First-principles data

At the r²SCAN+rVV10 level, ZrCp(NMe2)3 adsorbed on Si(100)-(2×1), with one H on each dimer atom (undissociated, 0.85 molecules/nm²) shows a net charge of the adsorbed species by Bader partitioning of 0.01 e and a vacuum-level change caused by the adsorbate of -0.23 eV.
At the GGA-PBEsol level, the band of the O-H stretch of weakly hydrogen-bonded OH bonded to Si (one mode per cell) at the reacting site before the step O-H* + RuCp2 → O-Ru(C5H5)* + CpH on α-cristobalite SiO₂(101) slab bearing 4.9 single silanols (≡Si-OH) per square nanometer of surface (in-plane cell area of 1.6 nm²) (remark: not checked against measurements) shows an integrated IR absorption intensity per cell, polarised along the surface normal of 15 km/mol.
According to transition-state theory on HSE06-D3(BJ)//r²SCAN+rVV10, AsH3 adsorbed on amorphous Si₃N₄ with surface densities of 4.3 NH₂ and 4.3 NH per nm² (1.16 nm² supercell, gas pressure 10 Pa) (remark: not checked against measurements; one patch of a glass that a learned potential made; the slab has a lower form) has a log10(equilibrium coverage) of the molecularly adsorbed species at 250 °C, as a fraction of sites and with reactions neglected of -6.7.
At the ωB97M-V//ωB97X-D3(BJ) level, the gas-phase dissociative electron attachment e⁻ + EtSH → CH2SH⁻ + CH3 (parent molecule: ethanethiol) (remark: not checked against measurements) shows a 0 K thermochemical threshold energy of 3.00 eV.
At the r2SCAN meta-GGA level, a Ga vacancy near the interface of pseudomorphic Al0.5Ga0.5N on GaN(0001) (6.0 Å into the Al0.5Ga0.5N from interface 2, the N face, (000-1), of GaN against Al0.5Ga0.5N, at a site bonded to 4 N, Fermi level at the VBM of GaN, against α-Ga) (remark: one site in one model; a nearby site is lower; a lower state of another sort isn't counted; not checked against measurements) shows a formation energy of the -3 charge state of 10.73 eV.
At the ωB97X-D3(BJ) level, gaseous ZrF2(OH)2⁺ (doublet, cation of: difluorodihydroxozirconium) shows a Zr–F distance (center to ligand) of 1.868 Å, a minimum Zr–O distance between central atom and ligand of 1.866 Å, a largest Zr–O separation between centre and ligand of 2.268 Å, a ∠F–Zr–F of 114 deg, a smallest fluorine–zirconium–oxygen angle of 107 deg and a θ_max(F–Zr–O) of 115 deg.
At the PBE0-D3(BJ)//ωB97X-D3(BJ) level, the gas-phase ligand exchange Pt(CH3)3Cp + BH3 → PtH(CH3)2Cp + BH2CH3 (remark: not checked against measurements) shows an enthalpy of reaction at 298 K of -74.2 kJ/mol.
According to ωB97X-D3(BJ), the transition state of the gas-phase oxidative addition RhCp + CH4 → RhH(CH3)Cp (triplet pathway, step 2 of 2) has an abs(ν_imag) of 133 1/cm, a Hirshfeld fragment charge (first reactant) of 0.17 e and a net unpaired spin population on the atoms from the first reactant of 1.79.
According to scalar-relativistic r²SCAN, the Tc + In system (two neutral atoms in free space) (interaction energy as a fraction of the bare internuclear repulsion, lowest state identified) (remark: not checked against measurements; r2SCAN's free Tc atom has a configuration that isn't the lowest in CCSD(T)) has a screening function φ(1.1 Å) of 0.00545, a screening function φ(1.2 Å) of 0.00394, a screening function φ(1.3 Å) of 0.00283, a screening function φ(1.4 Å) of 0.00204, a screening function φ(1.5 Å) of 0.00144 and a screening function φ(1.6 Å) of 0.000997.
At the r2SCAN meta-GGA level, interstitial H next to interstitial O in zinc-blende SiGe (F-43m) (an ordered alloy, charge +1) (remark: such values missed their lab check; one k-point can split like atoms by about 0.3 eV; the frozen core may make Si's shifts 10 to 20% too large) shows an initial-state Si 2p BE shift vs. pristine bulk (one atom, 3.9 Å from defect center) of 0.32 eV.
At the optB88-vdW//rev-vdW-DF2 level, Mo₃Si(110), Si-terminated: cyclo[CCCHCHCH]* → CCHCHCHC* (remark: not checked against measurements) shows a ΔE_r (each adsorbed species calculated separately) of 0.17 eV.
At the r²SCAN on r²SCAN+rVV10 geometries level, a Br atom (bonded to H, and to 2 Mo of the surface) of intact adsorbed HBr on bare Mo(110) slab (surface concentration Γ = 0.89 nm⁻²) (remark: at best metastable, as a reacted form is lower) shows a Bader atomic charge q(Br) in the electronic ground state of -0.21 e, a final-state partial charge on Br from Bader analysis, including the charge of the core hole of 0.08 e and a core-hole-induced increase in the adsorbate's Bader electron count (overestimates CT) of 0.78.
At the HISS level, Sc on Ga's site next to a vacancy of Ga in wurtzite GaN (P63mc) (net spin 2 μB at charge +1 and 3 μB at charge 0) (remark: may be a broken-symmetry spin state; the spin is unsure; the pair isn't bound at some charges; such values missed their lab check) shows a classical (Franck-Condon) emission energy for radiative electron capture at charge +1 of 2.35 eV, an E_abs for electron photoemission to the conduction band from q = 0 (vertical) of 3.63 eV, a vertical emission energy for radiative hole capture at charge state 0 of 0.43 eV and a vertical photoionization energy for hole emission from charge state +1 of 1.71 eV.
At the r²SCAN with HSE06 band edges + a polaron self-interaction correction level, Nb_In in rhombohedral GaInZnO₄ (R3m, rhombohedral) (remark: less sure for a partly filled d or f shell; the host's gap may be too narrow) shows a transition level ε(2+/1+) measured from the VBM of 2.54 eV and a transition level ε(2+/1+) measured down from the CBM of 0.48 eV.
According to transition-state theory on PBE0-D3(BJ), the gas-phase reaction Al(Me-amd)3 + H2O → Al(OH)(Me-amd)2 + HMe-amd (Me-amd: N,N'-dimethylacetamidinato) (remark: not checked against measurements; the saddle lies below the separated products; the reactants first form a complex; the barrier from the reactants' complex may be much higher) has a log10(k_obs/s⁻¹) under pseudo-first-order conditions, 100 Pa co-reactant, 200 °C of 3.2, a log10(k_obs/s⁻¹) under pseudo-first-order conditions, 100 Pa co-reactant, 300 °C of 2.7 and a log10(k_obs/s⁻¹) under pseudo-first-order conditions, 100 Pa co-reactant, 400 °C of 2.5.
At the r²SCAN ΔSCF level, an O atom (of a hydroxyl; neighbours In at 2.16 Å (which has 6 O), In at 2.45 Å (6 O); H at 0.970 Å; 0.97 Å from the defect) at interstitial H (charge +1; as a hydroxyl; nearest metals In at 2.5 Å, In at 2.7 Å, Ga at 3.0 Å, In at 3.2 Å and In at 3.3 Å) in amorphous mixed oxide of indium, gallium and zinc in the atomic proportions 1:4:1 (remark: a learned potential made the glass; without the cell's charged background, about 0.2 eV higher per unit of positive charge) shows an E_B(O 1s) − ⟨E_B(O 1s, defect-free film)⟩ of 0.59 eV.